Simulation summary

| Crystal | Symmetry | Case | Theory | Remark | Result |
|---|---|---|---|---|---|
| Cs2Bi2O5 | P1, #1 | - | DFT (r2SCAN) | - | G_VRH 12.56 GPa; Young's modulus (Voigt–Reuss–Hill average) 32.64 GPa; Hill-averaged Poisson ratio 0.299 |
| ordered Hf0.25Zr0.25Ti0.5O2 | P2, #3 | - | DFT-PBEsol | - | E_form -3.39 eV/atom |
| Co2Pd3Ni2 | R3m, #160 | - | EAM (force field) | - | G_VRH 58.52 GPa; Young's modulus (Voigt–Reuss–Hill average) 157.4 GPa; single-crystal elastic constant C11 261.4 GPa; single-crystal elastic constant C12 128.6 GPa; single-crystal elastic constant C13 114.0 GPa; single-crystal elastic constant C33 287.7 GPa |
| V2TaNbO8 | Immm | (010) surface, 9.8 Å film | SCAN+rVV10 | - | magnetization M 0.33 μB/atom |
| L12 AuCu3 | Pm-3m | Re substituting for Au, 1 in 8 | DFT-PBEsol | - | density of states N(E) averaged over approximately EF ± 0.4 eV 0.378 states/eV per atom |
| Pd3PtO2Cl4 | C2/m | - | DFT (r2SCAN) | doubtful | CBM effective mass 1.33 m_0 |
| ZrS2I2 | - | Se_{I} center in a sheet, sublattice concentration 1/12 | DFT (r2SCAN) | - | VBM depth below vacuum 6.31 eV |
| Y2PdSe | R-3m, #166 | - | hybrid DFT (HSE06) | - | calculated bandgap energy 0.00 eV |